* Pd2SiGe2 in R3m: DFT-PBEsol density of electronic states g(E) within roughly 0.2 eV on either side of the Fermi level 0.380 states/eV per atom
* MnPSe<sub>4</sub> in C2/m: r²SCAN+rVV10 density of electronic states g(E) within roughly 0.2 eV on either side of the Fermi level 0.269 states/eV per atom, near-E<sub>F</sub> spin polarization -4.82 %, largest on-site spin moment 3.021 Bohr magnetons
* fluorite-type PbO<sub>2</sub>, at 1.5 GPa: DFT-HSE06 density of electronic states g(E) within roughly 0.2 eV on either side of the Fermi level 0.147 states/eV per atom
* Fe<sub>2</sub>NpSi<sub>2</sub> in I4/mmm, +4.5% biaxial strain in the (001) plane: DFT-PBEsol density of electronic states g(E) within roughly 0.2 eV on either side of the Fermi level 2.038 states/eV per atom, near-E<sub>F</sub> spin polarization 69.99 %, largest on-site spin moment 3.183 Bohr magnetons, elastic strain energy 52.32 meV per atom
* Rh<sub>3</sub>V in P6<sub>3</sub>/mmc: mBEEF density of electronic states g(E) within roughly 0.2 eV on either side of the Fermi level 0.550 states/eV per atom
* PdLi<sub>2</sub>Ba in Cmcm: DFT-PBEsol density of electronic states g(E) within roughly 0.2 eV on either side of the Fermi level 0.483 states/eV per atom
* AlPdLa in C2/m: AM05 density of electronic states g(E) within roughly 0.2 eV on either side of the Fermi level 0.522 states/eV per atom
* Ti<sub>3</sub>Te<sub>4</sub> in C2/m, at 4.5 GPa: revTPSS (remark: doubtful: the average over energy may be far from the value at the Fermi level itself, and can even change the other way) density of electronic states g(E) within roughly 0.2 eV on either side of the Fermi level 0.770 states/eV per atom